## aqueous [Ge(C4H4O6)(OH)2(H2O)] complex, trigonal bipyramidal, singlet, ligand bound by 1 alcohol O and 1 carboxyl O, protonated at alcohol O and carboxyl O; ligand, in any protonation state: L-tartrate
B3LYP-D4/C-PCM with 12 explicit outer waters results
mean bond length from Ge to the ligand's alcohol O: 1.803 Å
mean bond length from Ge to the ligand's carboxyl O: 1.935 Å
mean bond length from Ge to hydroxide: 1.785 Å
mean bond length from Ge to water: 1.975 Å
number of hydrogen bonds donated to the outer waters: 4
number of hydrogen bonds accepted from the outer waters: 7